First-principles data

At the LDA level, As substituting for Fe (next to 4 Fe and 4 Si) in Fe3Si in Fm-3m (1 in 24) shows an electronic density of states near the Fermi level (within about 0.4 eV) of 0.967 states/eV per atom, an electron spin polarization in an energy window around E_F of 5.30 %, a M_tot per cell of 36.84 μ_B and a max. atomic spin moment m_s of 2.460 μ_B. At the PBEsol level, LaCoBC in #129 shows a bulk modulus K of 139 GPa. According to PBEsol+DMFT, the Y-Co-Ga compound Y2Co2Ga in #65 has a calculated band gap of 0.00 eV. According to PBEsol, the (110) surface of barium magnesium germanide BaMgGe in #198 (t_film = 5.1 Å) has an E_vac − E_CBM of 2.17 eV. According to PET-MAD-S 1.6 (machine-learned potential), PtSSe in C2/m (remark: doubtful: it includes the strain energy of another functional's geometry) has a heat of formation of -0.46 eV/atom. According to HSE06, Hg5Zn3Te8 in P1 has a calculated widest band gap in the vicinity of the Fermi level of 0.585 eV and a calculated highest occupied to lowest unoccupied eigenvalue gap of 0.585 eV. At the r2SCAN level, the Cr_Nb defect in vanadium tantalum niobium carbide VTa2NbC4 in #166 (1/4 substitution) shows an electronic density of states near the Fermi level (within about 0.4 eV) of 0.347 states/eV per atom, an electron spin polarization in an energy window around E_F of -7.23 % and a max. atomic spin moment m_s of 2.265 μ_B. At the r²SCAN+D3(BJ) level, the Cu_Pd defect (next to 4 Mo and 8 Pd) in Mg-Mo-Pd compound MgMoPd6 in #123 (1/24 substitution) (remark: doubtful: it includes the strain energy of another functional's geometry) shows an energy of substitution of 0.24 eV.